First-principles data

| compound | symmetry | theory | result |
|---|---|---|---|
| Ta7Ni18Pd3 | #59 | r²SCAN | density 12.54 g/cm³; energy above competing phases 20 meV/atom; cohesive energy 5.76 eV/atom; states at Fermi level 0.36 per eV per atom |
| Ba3SrSn2RuO10 | #129 | r²SCAN | density 6.78 g/cm³; energy above competing phases 21 meV/atom; cohesive energy 5.28 eV/atom; states at Fermi level 0.19 per eV per atom |
| ZnAl3GeN5 | #8 | r²SCAN | density 4.45 g/cm³; energy above competing phases 25 meV/atom; cohesive energy 5.10 eV/atom |
| AlTiVO4 | Imma | r²SCAN | density 4.40 g/cm³; energy above competing phases 16 meV/atom; cohesive energy 6.44 eV/atom |
| Cs2Li2SiO4 | P-1 | r²SCAN | density 4.30 g/cm³; energy above competing phases -24 meV/atom; cohesive energy 4.66 eV/atom |
| BaCdAlF7 | P2/c | r²SCAN+rVV10 | density 5.20 g/cm³; energy above competing phases 0 meV/atom; cohesive energy 4.99 eV/atom |
| La2Pd | C2/m | BEEF-vdW | density 6.94 g/cm³; states at Fermi level 1.26 per eV per atom |
| LaPt2Si | #141 | r²SCAN | density 11.58 g/cm³; energy above competing phases -31 meV/atom; cohesive energy 6.21 eV/atom; states at Fermi level 0.53 per eV per atom |